Simulation summary

Task: estimate the ωB97X-D3(BJ) result for gaseous Se(SH)2⁻ (doublet, anion of: bis(sulfanyl)selenium).
Answer: Se–S distance (center to ligand) 2.411 angstrom and angle between two Se–S bonds 145 deg